First-principles data

1. cubic spinel cadmium chromite: r2SCAN meta-GGA crystal cohesive energy 4.90 eV atom⁻¹